First-principles data

With r²SCAN with spin–orbit coupling, we obtain for free carriers (electrons) in rhombohedral NaBa3BiO6 (space group R-3c) a Seebeck coefficient at 900 K (doping 1e+18 per cm³) of -576 μV/K, a Seebeck coefficient at 900 K (doping 1e+19 per cm³) of -379 μV/K, a Seebeck coefficient at 900 K (doping 1e+20 per cm³) of -193 μV/K and a Seebeck coefficient at 900 K (doping 1e+21 per cm³) of -56 μV/K.